clean ruthenium (0001) surface, reaction Hf(NMe2)4 → Hf(NMe2)3* + NMe2* (Hf(NMe2)4 = tetrakis(dimethylamido)hafnium) at a full inhibitor layer of HCOOH (bound by HCOOH → CHO2* + ½ H2; 7.6 per nm²), less one molecule per cell,, supercell area of 1.57 nm²; r2SCAN+rVV10 (remark: the inhibitors move aside, over an unknown barrier); transition-state Bader charge of the reacting Ru atom: 0.08 e; transition-state Bader charge of the reacting Hf atom: 2.46 e; transition-state Bader charge of the reacting N atom: -1.07 e